Calculated properties

With PBEsol, we obtain for rhombohedral Ta4CoIr3Ge4 [R3m] a volume of 17.8 Å³ per atom. With PBEsol, we obtain for Si substituting for P (next to 1 Al and 3 Ga) in Ga7AlN6P2 [Cm] (1 in 4) (remark: doubtful) a substitution energy E_sub of 1.87 eV. Calculations on a (10-10)-oriented surface of trigonal IrPt2 [P-3m1] (12.0 Å film) with MS0 yield a workfunction of 5.62 eV. Calculations on the (11-20) surface of Hf3TiBi2P2 [P3m1] (5.6 Å film) with PBEsol yield a workfunction of 4.22 eV.